{"compound": "reaction Ni(tmeda)Cl2* → Ni(CH3N(CH3)CH2CHN(CH3)CH3)Cl2* + H* on Ni-terminated δ-Ni2Si(100) (axes b < a < c)", "system": "tmeda: tetramethylethylenediamine", "method": "optB88-vdW//rev-vdW-DF2", "remark": "this method puts whole depositions too far uphill", "ΔEr (each adsorbed species calculated separately) [eV]": -0.69}
{"compound": "decomposition of adsorbed SiOC(CH3)(CHC(CH3)(O)) to adsorbed acetylacetonate and adsorbed atomic silicon on the (10-11) surface of ruthenium", "system": "acac: acetylacetonate", "method": "r2SCAN+rVV10//rev-vdW-DF2", "remark": "not checked against measurements", "ΔEr (each adsorbed species calculated separately) [eV]": -0.61}
{"compound": "Si(100)-(2×1) slab fully H-capped at the dimers, one H per dimer atom", "system": "etch step (*Si)2SiH2 + H(g) → (*Si)SiH3 + *Si• (H• breaking the Si-Si back bond; once the site has reacted with 1 H2), 1.18 nm² surface cell", "method": "HSE06-D3(BJ)//r2SCAN+rVV10", "remark": "not checked against measurements", "reaction energy referenced to the separated reactants [eV]": -1.00}
{"compound": "amorphous SiBCN (hydrogen content 8 at.%, cell composition Si28B24N54C8H10)", "system": "reaction Si-N + HF → Si-F + H-N of one molecule with one Si-N bond, one site chosen for a low TS energy: bond length 1.8 Å, Si under attack bound to 3 N and 1 C, departing N bound to 3 Si at 100° and 107° from the bond", "method": "PBE0-D3(BJ) on r2SCAN+rVV10 geometries", "remark": "the same calculation in r2SCAN+rVV10 missed its lab check on reaction energies; the glass is a bond-switching model; this glass's gap and easiest reactions may be those of defects; the attacked bond doesn't fully break", "overall reaction energy from the free gas molecule and guest-free glass to the product (negative if downhill) [eV]": -0.86}
{"compound": "scission of surface-bound CH3CH into surface-bound CH3 and CH on the Al/Co termination of CoAl(110)", "method": "RPBE//rev-vdW-DF2", "remark": "not checked against measurements", "ΔEr (each adsorbed species calculated separately) [eV]": -0.06}
{"compound": "step from Si2H6* + Br* to SiH3SiH2* + HBr* on the C49-TiSi2(021) slab terminated by silicon (axes chosen so that b > c > a)", "method": "rev-vdW-DF2", "remark": "not checked against measurements", "ΔEr (each adsorbed species calculated separately) [eV]": 0.54}
{"compound": "amorphous Na2Si2O5", "system": "reaction Si-O + H2O → Si-OH + H-O of one molecule with one Si-O bond, lowest found in a search over such bonds", "method": "r2SCAN+rVV10", "remark": "this method missed its lab check on reaction energies; a learned potential made the glass; the search is unsure in glasses with a metal", "overall reaction energy from the free gas molecule and guest-free glass to the product (negative if downhill) [eV]": -1.45}
{"compound": "a-In2O3", "system": "reaction In-O + H2O → In-OH + H-O of one molecule with one In-O bond, one typical site: 2.19 Å bond, attacked In with 6 O neighbors, leaving O with 4 In neighbors, angles to the bond 98°, 106° and 108°", "method": "r2SCAN on r2SCAN+rVV10 geometries", "remark": "the same calculation in r2SCAN+rVV10 missed its lab check on reaction energies; a learned potential made the glass; other bonds change too; the search is unsure in glasses with a metal; the molecule falls apart with no barrier; the attacked bond doesn't fully break; counted from a lower form of the glass", "overall reaction energy from the free gas molecule and guest-free glass to the product (negative if downhill) [eV]": 1.01}
{"compound": "bare Co(0001) surface", "system": "reaction Ru(tmm)(CO)3 → C7H5O3Ru* + H* (by C-H scission; Ru(tmm)(CO)3 = tricarbonyl(trimethylenemethane)ruthenium) at a full inhibitor layer of (dimethylamino)trimethylsilane (bound by SiMe3(NMe2) → SiC5H14N* + ½ H2; 2.0 per nm²), 1.47 nm² supercell", "method": "optB88-vdW//r2SCAN+rVV10", "remark": "not checked against measurements; the inhibitors move aside, over an unknown barrier", "adsorbed-product state energy with respect to the isolated reactants [eV]": -1.63}
{"compound": "a-SiCN:H with 39 at.% H (modeled as Si36N22C28H54)", "system": "reaction Si-H + CH3OH → Si-OCH3 + H2 of one molecule with one Si-H bond, lowest value found among bonds of this type", "method": "PBE0-D3(BJ) on r2SCAN+rVV10 geometries", "remark": "the same calculation in r2SCAN+rVV10 missed its lab check on reaction energies; the glass is a bond-switching model", "energy of reaction (referenced to the free gas and pristine glass, with the byproduct desorbed to the gas phase, negative when favorable) [eV]": -1.11}
{"compound": "the reaction Al(CH3)2Cl* + TiCl4* → Al(CH3)2Cl2* + TiCl3* on Al-terminated Al3Ti(110)", "method": "RPBE//rev-vdW-DF2", "remark": "this method puts whole depositions too far uphill; an adsorbate has partly split", "ΔEr (each adsorbed species calculated separately) [eV]": -0.14}
{"compound": "Si0.5Ge0.5(100)-(2×1) slab with every dimer atom bonded to a single F", "system": "etch step (*Ge)2GeF2 → the surface without it + GeF2(g) (GeF2 leaving; once the site has reacted with 1 F2), 1.22 nm² surface cell", "method": "RPBE//r2SCAN+rVV10", "remark": "r2SCAN+rVV10 missed its lab check on desorption; one random arrangement of the alloy", "net reaction energy after product desorption [eV]": 0.67, "E_des of the gaseous product [eV]": 0.05}